DFT results

Mg2O3Zn(010) surface (space group Immm, No. 71), 4.3-Å-thick slab; PBE; calculated smallest direct gap: 2.264 eV
PbSnS2 (space group R-3m), (11-20) surface, 4.2 Å film; HSEsol; calculated smallest direct gap: 2.190 eV
CdZnSeTe (space group R3m), (11-20) surface, 4.3 Å film; PBEsol; calculated smallest direct gap: 2.077 eV
BiS3Sb (space group R3m, No. 160), atomically thin sheet, 3 monolayers; LDA; calculated smallest direct gap: 0.330 eV